DFT results

Compound & System & Functional & Remark & Result \\
\hline
reaction in water of the HF$_2$⁻ anion with the silicon nitride model compound Si(NH$_2$)$_3$-NHSiF$_3$ to break the Si–N bond & with 3 extra explicit water molecules and 1 M etchant, via an associative route & LC-ωPBE-D3(BJ)/SMD//B3LYP-D4 & this method missed its lab check; probably overstates the barrier, as another protonated group would leave first; ωB97M-V's Si-N barriers are far below those from measured etch rates & maximum Gibbs energy rise from the reactants or any minimum to a later transition state at 25 °C 75.5 kJ mol⁻¹; log10 of the Eyring rate constant per bond (s⁻¹) at 25 °C and 1 M etchant -0.4 \\
the aqueous cleavage of the Si-O bond of Si(OH)3-OAs(OH)2 (a cluster model of arsenic-doped oxide) by H3PO4 & 3 further explicit waters, etchant at 1 mol/L, an alternative to the lowest path found, associative path & ωB97M-V/SMD//B3LYP-D4 & this method missed its lab check & maximum Gibbs energy rise from the reactants or any minimum to a later transition state at 25 °C 73.6 kJ mol⁻¹ \\
HF-induced splitting of SiH$_2$(OH)-GeH$_3$ (SiGe model cluster) at its Si–Ge bond under aqueous conditions & with 3 extra explicit water molecules and 1 M etchant, via an associative route & r²SCAN-D4/SMD//B3LYP-D4 & this method missed its lab check; ωB97M-V's barriers for Ge and SiGe are far above those from measured etch rates & maximum Gibbs energy rise from the reactants or any minimum to a later transition state at 25 °C 59.7 kJ mol⁻¹; log10 of the Eyring rate constant per bond (s⁻¹) at 25 °C and 1 M etchant 2.3 \\
aqueous cleavage of the Si-O bond of Si(OH)2-O in the ring Si(OH)2O(Si(OH)2O)3 (a cluster model of SiO2) by acid hydrolysis with H3O⁺ & 1 M etchant, 3 more waters treated explicitly, associative channel, distinct from the lowest-lying path found & ωB97M-V/C-PCM//B3LYP-D4 & this method missed its lab check; probably too high, as the hydronium must stay beside the bond & maximum Gibbs energy rise from the reactants or any minimum to a later transition state at 25 °C 86.1 kJ mol⁻¹ \\
F⁻ attack on SiH$_3$-OH with Si–O bond breaking in aqueous medium & with 3 extra explicit water molecules and 1 M etchant, via an associative route & ωB97M-V/SMD//B3LYP-D4 & this method missed its lab check; rough, as its top isn't a saddle & maximum Gibbs energy rise from the reactants or any minimum to a later transition state at 25 °C 82.8 kJ mol⁻¹; log10 of the Eyring rate constant per bond (s⁻¹) at 25 °C and 1 M etchant -1.7; log k$_2$ (Eyring, per bond, k$_2$ in M⁻¹ s⁻¹, 25 °C, infinite dilution) -1.7 \\
the aqueous cleavage of the Si-N bond of SiF3-N(SiH3)2 (a cluster model of silicon nitride) by H2F3⁻ & 3 further explicit waters, etchant at 1 mol/L, associative path & PBE0-D3(BJ)/SMD//B3LYP-D4 & this method missed its lab check; ωB97M-V's Si-N barriers are far below those from measured etch rates & maximum Gibbs energy rise from the reactants or any minimum to a later transition state at 25 °C 39.7 kJ mol⁻¹; log10 of the Eyring rate constant per bond (s⁻¹) at 25 °C and 1 M etchant 5.8 \\
water-induced Si–Si bond scission in the Si(OH)$_3$-SiH$_2$OH cluster model of silicon in aqueous solution & in neat water with 3 additional explicit waters, associative route & LC-ωPBE-D3(BJ)/SMD//B3LYP-D4 & this method missed its lab check & maximum Gibbs energy rise from the reactants or any minimum to a later transition state at 25 °C 121.9 kJ mol⁻¹; per-bond log10 TST rate (rate in s⁻¹) in water alone at T = 25 °C -8.6 \\
HF-induced splitting of GeH(OH)$_2$-SiH$_3$ (SiGe model cluster) at its Ge–Si bond under aqueous conditions & with 3 extra explicit water molecules and 1 M etchant, via an associative route & LC-ωPBE-D3(BJ)/SMD//B3LYP-D4 & this method missed its lab check; ωB97M-V's barriers for Ge and SiGe are far above those from measured etch rates & maximum Gibbs energy rise from the reactants or any minimum to a later transition state at 25 °C 169.0 kJ mol⁻¹; log10 of the Eyring rate constant per bond (s⁻¹) at 25 °C and 1 M etchant -16.8 \\
aqueous cleavage of the Sb-O bond of Sb(OH)2-OSb(OH)2 (a cluster model of the native oxide of a III-V compound of Sb) by F⁻ & with 3 extra explicit water molecules and 1 M etchant, via an associative route & LC-ωPBE-D3(BJ)/SMD//B3LYP-D4 & this method missed its lab check & maximum Gibbs energy rise from the reactants or any minimum to a later transition state at 25 °C 68.1 kJ mol⁻¹; log10 of the Eyring rate constant per bond (s⁻¹) at 25 °C and 1 M etchant 0.9 \\
splitting of Zn(OH)(H$_2$O)$_2$-OGa(OH)$_2$(H$_2$O) at the Zn-O linkage by aqueous HF etchant (cluster model for IGZO, ITO and other In, Ga, Zn or Sn oxides) & microsolvated by 3 extra waters, 1 mol/L etchant, metal binds the entering ligand first & PBE0-D3(BJ)/SMD//B3LYP-D4 & this method missed its lab check; the metal has fewer neighbors than in many solids, so may react far more easily than its film; the metal may hold too few waters; ωB97M-V's barriers on metals are below measured ones; forms with a further bridge, which can be much lower, were left out & maximum Gibbs energy rise from the reactants or any minimum to a later transition state at 25 °C 27.7 kJ mol⁻¹; log10 of the Eyring rate constant per bond (s⁻¹) at 25 °C and 1 M etchant 7.9 \\
oxidative attack of aqueous HO$_2$⁻ on the Si–Ge bond of the SiH$_2$(OH)–Ge(SiH$_3$)$_3$ cluster model of SiGe & stepwise oxidation mechanism, 3 additional explicit waters, etchant concentration 1 mol/L & ωB97M-V/C-PCM//B3LYP-D4 & this method missed its lab check; ωB97M-V's barriers for Ge and SiGe are far above those from measured etch rates & maximum Gibbs energy rise from the reactants or any minimum to a later transition state at 25 °C 29.6 kJ mol⁻¹; log10 of the Eyring rate constant per bond (s⁻¹) at 25 °C and 1 M etchant 7.6 \\
OH⁻ attack in aqueous solution that breaks the Si–Si bond of SiH(OH)-Si on a (100)-type edge of a ten-atom silicon cage passivated with hydrogen & with 3 extra explicit water molecules and 1 M etchant, via an associative route & ωB97M-V/C-PCM//B3LYP-D4 & this method missed its lab check & maximum Gibbs energy rise from the reactants or any minimum to a later transition state at 25 °C 56.5 kJ mol⁻¹; log10 of the Eyring rate constant per bond (s⁻¹) at 25 °C and 1 M etchant 2.9 \\
H$_3$O⁺-assisted hydrolysis of In(OH)$_2$(H$_2$O)–SbH$_2$ (a cluster mimicking InSb) at the In–Sb bond in water & reactants plus 3 explicit H2O, etchant conc. 1 M, hydrolysis route & ωB97M-V/C-PCM//B3LYP-D4 & this method missed its lab check; the metal has fewer neighbors than in many solids, so may react far more easily than its film; the metal may hold too few waters; ωB97M-V's barriers on metals are below measured ones & maximum Gibbs energy rise from the reactants or any minimum to a later transition state at 25 °C 127.1 kJ mol⁻¹; log10 of the Eyring rate constant per bond (s⁻¹) at 25 °C and 1 M etchant -9.5 \\
the aqueous cleavage of the Sc-O bond of Sc(OH)F(H2O)-OSc(OH)2(H2O) (a cluster model of Sc2O3) by OH⁻ & 3 further explicit waters, etchant at 1 mol/L, hydrolysis & ωB97M-V/C-PCM//B3LYP-D4 & this method missed its lab check; the metal has fewer neighbors than in many solids, so may react far more easily than its film; the metal may hold too few waters; ωB97M-V's barriers on metals are below measured ones; forms with a further bridge, which can be much lower, were left out & maximum Gibbs energy rise from the reactants or any minimum to a later transition state at 25 °C 48.4 kJ mol⁻¹; log10 of the Eyring rate constant per bond (s⁻¹) at 25 °C and 1 M etchant 4.3 \\
HF-induced splitting of GeH(GeH$_3$)(SiH$_3$)-SiH$_3$ (SiGe model cluster) at its Ge–Si bond under aqueous conditions & 1 M etchant, +3 explicit H2O, direct reaction, no adduct formed & LC-ωPBE-D3(BJ)/SMD//B3LYP-D4 & this method missed its lab check; ωB97M-V's barriers for Ge and SiGe are far above those from measured etch rates & maximum Gibbs energy rise from the reactants or any minimum to a later transition state at 25 °C 185.9 kJ mol⁻¹; log10 of the Eyring rate constant per bond (s⁻¹) at 25 °C and 1 M etchant -19.8 \\
reaction in which peracetic acid oxidizes the Ge–Sn bond of the GeSn model cluster GeH$_2$(OH)–SnH$_3$ in water & microsolvated by 3 additional waters, 1 mol/L etchant, concerted oxidation & ωB97M-V/C-PCM//B3LYP-D4 & this method missed its lab check; B3LYP-D4 and ωB97M-V disagree, so the saddle may be misplaced; probably too high, as this functional overestimates saddles with a long O-O bond & maximum Gibbs energy rise from the reactants or any minimum to a later transition state at 25 °C 126.2 kJ mol⁻¹; log10 of the Eyring rate constant per bond (s⁻¹) at 25 °C and 1 M etchant -9.3 \\